YPdAu4 (F-43m) was studied in HSE, where its DOS near EF (about ±0.2 eV) equals 0.482 states/eV per atom.
Pb5Sn2Te7 (Immm, #71) (Immm ordered phase, 48% dissimilar pairs) was studied in GGA-PBEsol, where its cell volume per atom equals 32.8 Å^3/atom.
Within HSE12s, MnIrCoGe (F-43m, #216) is found to have an elastic stiffness constant C44 of 97.58 GPa, a largest local spin magnetic moment μ_spin of 4.156 Bohr magnetons, a ν (Hill average) of 0.308, a longitudinal sound speed in the polycrystalline material of 4.730 km/s, a transverse wave speed cT in a polycrystalline solid of 2.491 km/s and a Debye temperature from elastic constants of 347.1 K.
Within GGA-PBEsol, NbFe4Rh (F-43m) (spins up-up-down-down) is found to have a DOS near EF (about ±0.2 eV) of 1.838 states/eV per atom, a largest local spin magnetic moment μ_spin of 1.284 Bohr magnetons and an energy referenced to the calculation started from parallel spins of 134.5 meV per Fe atom.
C7Si5 (Pm, #6) was studied in MS-PBEl, where its cell volume per atom equals 9.4 Å^3/atom.
In the lab, CuInTe2 (I-42d) shows a formation enthalpy of -107.1 kJ/mol, or -0.2775 eV/atom. Within optB86b-vdW, chalcopyrite CuInTe2 (remark: doubtful: it includes the strain energy of another functional's geometry) is found to have a ΔHf of -0.21 eV/atom.
Sr3Y2Cu2O5Se2 (I4/mmm) (on the lattice of Sr3Sc2Cu2O5Se2) was studied in r²SCAN, where its average nearest-neighbor distance equals 2.322 angstrom and its average distance from the Y site to its 5 nearest neighbors equals 2.101 angstrom.
La3CuHfSe7 (P63) was studied in r²SCAN, where its calculated density equals 6.228 g cm⁻³, its average nearest-neighbor distance equals 2.569 angstrom, its unit-cell edge length a equals 10.57 angstrom, its unit-cell edge length c equals 6.674 angstrom and its average distance from the Hf site to its 4 nearest neighbors equals 2.502 angstrom.
Within evGW@r²SCAN, Ti5Pt3Ni2Ge5 (C2) (at 10 GPa) is found to have a theoretical band gap of 1.04 eV.
PdNi2BiIn6 (Pm) was studied in r²SCAN, where its cell volume per atom equals 22.4 Å^3/atom.
Ti3Sn (Pm-3m, #221) (biaxially strained by -2.4% in the (110) plane) was studied in PET-OMat-S (machine-learned potential), where its elastic strain energy equals 13.17 meV per atom and its average of the two in-plane principal stresses (tension taken as positive) equals -5.082 GPa.
Within r²SCAN, ordered Hf0.75Ti0.25O2 (R-3m, #166) is found to have a theoretical band gap of 2.32 eV.
AlW7 (P4/mmm) was studied in HSE03, where its theoretical band gap equals 0.00 eV.
Within r²SCAN, Sr5Bi2OTe (P4/mmm) is found to have a cell volume per atom of 33.5 Å^3/atom.
Ni2Cu (P2/m, #10) was studied in r²SCAN, where its net magnetization equals 0.37 μB per atom.
Within HSE, V5W2 (R-3m, #166) is found to have a ΔHf of -0.06 eV/atom.
Within MACE-MPA-0 (machine-learned potential), Co4IrAl5 (P4/mmm, #123) is found to have an elastic stiffness constant C44 of 132.9 GPa, a ν (Hill average) of 0.259, a longitudinal sound speed in the polycrystalline material of 6.752 km/s, a transverse wave speed cT in a polycrystalline solid of 3.851 km/s and a Debye temperature from elastic constants of 555.8 K.
Within MS-B86bl, TiW4Si3C8 (P3m1, #156) is found to have a cell volume per atom of 12.0 Å^3/atom.
Within r²SCAN, Hf3FeIr2 (P4/mmm, #123) (biaxially strained by -1.2% in the (001) plane) is found to have a unit-cell edge length a of 3.186 angstrom, a unit-cell edge length c of 9.821 angstrom, a calculated density of 16.26 g cm⁻³, an average nearest-neighbor distance of 2.759 angstrom, a minimum distance from Hf to its nearest neighbors of 2.733 angstrom and a longest Hf–X distance (X = first-shell neighbor) of 3.363 angstrom.
Within MACE-MPA-0 (machine-learned potential), V3WFe2 (P4/mmm) is found to have a frequency of the lowest Γ-point optical mode (negative values denote imaginary frequencies) of 104.3 cm^-1.
Within HSE, V2Al (I4/mcm, #140) is found to have a DOS near EF (about ±0.2 eV) of 0.339 states/eV per atom, a spin polarization near the Fermi level of 10.59 % and a largest local spin magnetic moment μ_spin of 0.502 Bohr magnetons.
Within PET-MAD-S 1.6 (machine-learned potential), CaLaAlSn (Amm2, #38) (constrained to the CaLaGaSn lattice) is found to have an incompressibility of 54 GPa.
Ba3Pd2Cd2 (Immm, #71) was studied in PET-OMat-S (machine-learned potential), where its cell volume per atom equals 33.6 Å^3/atom.
Within r²SCAN, LuOF (R-3m, #166) (constrained to the TbOF lattice) (remark: doubtful) is found to have an orientationally averaged effective hole mass (harmonic average) of 3.872 m₀.
Measurements on Mg2Si (Fm-3m) find a formation enthalpy of -63.59 kJ/mol (cubic). Mg2Si (Fm-3m, #225) was studied in r²SCAN, where its ΔHf equals -0.20 eV/atom.
Within r²SCAN, CaVO2H (P4/mmm, #123) is found to have a ΔHf of -2.28 eV/atom.
C18H4Cl4As4S4 (P-1, #2) (+1.5% strain applied along the [001] axis) was studied in HSE12s+SOC, where its theoretical band gap equals 1.40 eV.
NiCr2TiO6 (R3, #146) was studied in HSE, where its net magnetization equals 0.40 μB per atom.
Within r²SCAN, NbRu3O8 (C2/m, #12) (biaxially strained by -1% in the (001) plane) is found to have a longest Nb–X distance (X = first-shell neighbor) of 1.991 angstrom and a strain perpendicular to the (001) plane of 1.480 %.
Within GGA-PBEsol, Li3CrO3H3 (R3) is found to have a calculated density of 2.313 g cm⁻³, an average nearest-neighbor distance of 1.765 angstrom, a unit-cell edge length a of 5.060 angstrom, a unit-cell edge length c of 12.03 angstrom and an average distance from the Cr site to its 6 nearest neighbors of 1.679 angstrom.
Al2SnN (P63/mmc) was studied in RPA@r²SCAN, where its ΔHf equals -0.22 eV/atom.
Cs2KYBr6 (Fm-3m, #225) was studied in GGA-PBEsol (remark: doubtful: the result may have an error that comes from the set-up or the analysis), where its conduction-band effective mass equals 0.74 m₀.